{"compound": "InGa5P2Sb4", "space_group": "P3m1", "system": "on the lattice of InGa5P2As4", "method": "DFT (r2SCAN)", "DOS near EF (about ±0.4 eV) [states/eV per atom]": 0.088}